compound & space group & method & position of the reflectivity dip [nm] & reflectivity at the dip [%] \\
\hline
PrGa6 & P4/nbm & r²SCAN & 470 & 62 \\
tetragonal MoCo$_{2}$Zn & #123 & r²SCAN & 500 & 53 \\